the reaction Zr(CH2)(CH3)Cp2* → Zr(CH3)Cp2* + CH2* on Si-terminated ZrSi2(021) (axes c < a < b) by rev-vdW-DF2 -> length of the breaking Zr-C bond in the transition state 3.23 Å, rigid-slab imaginary frequency at the first-order saddle point, given as a positive number 17 cm-1, total net Bader charge of the adsorbed species in the TS geometry -0.72 e, ΔE_ZPE‡ for the forward reaction 0.01 eV
the reaction Zr(CH3)Br3* + H* → ZrBr3* + CH4* on Al-terminated D023-ZrAl3(110) by rev-vdW-DF2 -> length of the breaking Zr-C bond in the transition state 2.44 Å, C-H bond length in the transition state (forming bond) 1.48 Å, rigid-slab imaginary frequency at the first-order saddle point, given as a positive number 1017 cm-1, total net Bader charge of the adsorbed species in the TS geometry -1.26 e, ΔE_ZPE‡ for the forward reaction 0.01 eV